Simulation summary

| crystal | symmetry | case | method | remark | result |
|---|---|---|---|---|---|
| Au<sub>4</sub>Rh | Immm | - | GGA-PBEsol | - | heat of formation 0.1 eV/atom |
| AlCrPt | P6<sub>3</sub>/mmc | - | GGA-PBEsol | not the ground state | B<sub>0</sub> 141 GPa |
| GaIn<sub>3</sub>N<sub>2</sub>Sb<sub>2</sub> | Pm | uniaxial [001] strain of -1.2% | MACE-MPA-0 (machine-learned potential) | doubtful: it relaxed to a cell whose proportions differ from the given one's by over 8% | volume per atom 23 Å^3/atom |
| FeGe<sub>4</sub>La<sub>2</sub>Rh | Amm2 | ε<sub>biax</sub> = -0.75% in the (010) plane | r²SCAN | - | lattice parameter along the a axis 4.149 Å; b-axis lattice constant 4.287 Å; length of lattice vector c 17.77 Å; D<sub>calc</sub> 7.636 g cm⁻³; nearest-neighbor distance averaged over all atoms 2.614 Å; shortest bond length from La to its first coordination sphere 3.210 Å |
| PrSbSc | I4/mmm | - | GGA-PBEsol | doubtful | volume per atom 27 Å^3/atom |
| Ga<sub>3</sub>In<sub>2</sub>P<sub>5</sub> | Imm2 | +1.6% biaxial (100) strain at constant perpendicular cell length | GGA-PBEsol | - | directionally averaged hole effective mass (harmonic mean) 0.170 m0; strain energy 6.401 meV atom⁻¹; half-trace of the in-plane stress tensor (compression negative) 2.802 GPa |
| CaPbSnSrTe<sub>4</sub> | P2/m | uniaxial [010] strain of +1% | HSE06 | - | computed bandgap energy 1.7 eV |
| CSe2 | Cmce | at 2 GPa | r2SCAN+D3(BJ) | - | enthalpy relative to the P42/mnm phase -34.03 meV atom⁻¹ |
| TiV4Mo | Cmmm | - | r²SCAN | - | lattice parameter along the a axis 4.290 Å; b-axis lattice constant 12.98 Å; length of lattice vector c 3.057 Å; D<sub>calc</sub> 6.780 g cm⁻³; nearest-neighbor distance averaged over all atoms 2.558 Å |
| PdPtCoTe6 | P312 | - | GGA-PBEsol | - | density of states within about 0.2 eV of the Fermi energy 0.372 states/eV per atom |
| Al<sub>2</sub>HfTi<sub>2</sub>Zn<sub>2</sub> | C2/m | ε<sub>biax</sub> = +0.75% in the (001) plane | GGA-PBEsol | - | density of states within about 0.4 eV of the Fermi energy 0.753 states/eV per atom; strain energy 1.244 meV atom⁻¹; half-trace of the in-plane stress tensor (compression negative) 1.590 GPa |
| Mg4Sn3GeP8 | P1 | - | r²SCAN | doubtful | conduction-band effective mass 0.87 m0 |